Formula & Symmetry & System & Method & Remark & Result \\
\hline
Hg₄S₃Se & C2/m & - & SevenNet-l3i5 (machine-learned potential) & - & lowest optical phonon at the zone centre (negative if imaginary) -103.1 cm⁻¹ \\
CsKH₆SnO₆ & R3 & - & r²SCAN & - & mean electron effective mass 0.43 m_e \\
KInCu₂O₄ & Amm2 & - & LDA & - & theoretical band gap 0.00 eV \\
In₄BP₅ & Cm & -2% biaxial strain in the (001) plane & GFN1-xTB (tight binding) & - & volume 22.7 Å³/atom \\
KAlRu₂O₆ & Imm2 & -1% biaxial strain in the (001) plane & MACE-MPA-0 (machine-learned potential) & - & volume 11.0 Å³/atom \\
Ca₃Ag₃P₂As & P-6 & - & PBE+D3 & doubtful: it includes the strain energy of another functional's geometry & formation energy -0.87 eV/atom \\
zinc blende GaAs & - & -2% biaxial strain in the (001) plane & LDA & - & energy relative to the unstrained cell 7.164 meV/atom; mean in-plane stress, positive in tension -2.642 GPa \\
SnSiO₄ & P2₁ & - & GGA-PBE & - & volume 16.7 Å³/atom \\